DFT results

SrCuIn<sub>5</sub> (space group Cmmm) / DFT-r2SCAN / formation energy from the elements -0.3 eV/atom
InAlSnO<sub>4</sub> (space group P4/nmm) / r2SCAN+rVV10 / formation energy from the elements -2.1 eV/atom
YIn<sub>3</sub>N<sub>4</sub> (space group P-3m1) / DFT-r2SCAN / formation energy from the elements -0.5 eV/atom
MnAs<sub>2</sub> (space group Pnnm) / DFT-r2SCAN / formation energy from the elements -0.3 eV/atom
LiCaSb (space group Pnma) / r2SCAN+rVV10 / formation energy from the elements -1.1 eV/atom
Mo<sub>2</sub>MnB<sub>2</sub> (space group P4/mbm) / r2SCAN+rVV10 / formation energy from the elements -0.5 eV/atom
Fe<sub>5</sub>Pd (space group P4/mmm) / DFT-r2SCAN / formation energy from the elements 0.0 eV/atom
NiCo<sub>2</sub>SnO<sub>6</sub> (space group C2/m) / r2SCAN+U+rVV10 / formation energy from the elements -1.4 eV/atom
NaCoTaS<sub>3</sub> (space group P3m1) / DFT-r2SCAN / formation energy from the elements -1.1 eV/atom
V<sub>2</sub>Pd<sub>5</sub>Cu (space group Cmmm) / DFT-r2SCAN / formation energy from the elements -0.3 eV/atom
Ti<sub>3</sub>MnN (space group Pm-3m) / DFT-r2SCAN / formation energy from the elements -0.9 eV/atom
Cr<sub>2</sub>InSi (space group P-1) / DFT-r2SCAN / formation energy from the elements -0.1 eV/atom
W<sub>3</sub>Se<sub>2</sub>S<sub>12</sub> (space group P1) / r2SCAN+D4 / formation energy from the elements -0.4 eV/atom
MgNiPd<sub>2</sub> (space group P4/mmm) / DFT-r2SCAN / formation energy from the elements -0.3 eV/atom
Ag<sub>3</sub>ScO<sub>3</sub> (space group P-1) / DFT-r2SCAN / formation energy from the elements -1.4 eV/atom
Ag<sub>2</sub>OF (space group C2/m) / DFT-r2SCAN / formation energy from the elements -0.6 eV/atom
Y<sub>5</sub>C (space group I4/m) / DFT-r2SCAN / formation energy from the elements -0.1 eV/atom
NaCuO<sub>2</sub> (sodium cuprate(III)) (space group R-3m) / r2SCAN+U / formation energy from the elements -1.1 eV/atom
V2MoS6 (space group P3m1) / r2SCAN+rVV10 / formation energy from the elements -1.0 eV/atom
YVSi (space group Pnma) / DFT-r2SCAN / formation energy from the elements -0.6 eV/atom
Ag<sub>3</sub>Zn<sub>3</sub>Sn<sub>2</sub>S<sub>6</sub> (space group I-43m) / r2SCAN+rVV10 / formation energy from the elements -0.6 eV/atom
Mg<sub>3</sub>VO<sub>4</sub> (space group R-3m) / r2SCAN+U / formation energy from the elements -2.8 eV/atom
MgC (space group P4<sub>2</sub>/mnm) / r2SCAN+rVV10 / formation energy from the elements 0.3 eV/atom
CuZnMnGaO4 (space group I-4) / r2SCAN+U / formation energy from the elements -1.7 eV/atom
CuNi<sub>2</sub>CrO<sub>6</sub> (space group P-1) / r2SCAN+U / formation energy from the elements -1.3 eV/atom
Sc4Se5 (space group C2/m) / r2SCAN+rVV10 / formation energy from the elements -2.0 eV/atom
Ti<sub>9</sub>Co<sub>8</sub>Sn<sub>3</sub>C<sub>6</sub> (space group P4/mmm) / DFT-r2SCAN / formation energy from the elements -0.6 eV/atom
Sr<sub>2</sub>MnOS<sub>3</sub> (space group P1) / DFT-r2SCAN / formation energy from the elements -2.0 eV/atom
Na<sub>2</sub>W<sub>4</sub>O<sub>13</sub> (sodium tetratungstate) (space group P-1) / DFT-r2SCAN / formation energy from the elements -2.3 eV/atom; vs experimental value: formation enthalpy = -4157.6 kJ/mol (298 K)
Bi2SiS5 (space group Pna21) / r2SCAN+rVV10 / formation energy from the elements -0.5 eV/atom
ZnCrF<sub>4</sub> (space group P2<sub>1</sub>/c) / r2SCAN+U / formation energy from the elements -2.6 eV/atom
Sr4Ru2WO12 (space group R-3) / DFT-r2SCAN / formation energy from the elements -2.4 eV/atom